Calculated properties

AM05 run on GeZn3O4 (P3m1) finished: hole conductivity effective mass (directional harmonic mean) = 2.220 m0
DFT (PBE) run on SmSbTe (P4/nmm, #129), (110) in-plane biaxial strain of +3% finished: lattice strain Δd/d0 of the (110) planes = -0.878 %
DFT (PBEsol) run on ordered Zr0.25Hf0.75O2 (P2/m, #10) (remark: doubtful) finished: electron effective mass m* = 0.88 m0
DFT (PBEsol) run on Ta2CS (R-3m, #166), under biaxial strain of -3.6% in the (10-10) plane, other dimensions fixed finished: lowest zone-center optical phonon frequency (negative if imaginary) = 167.3 cm⁻¹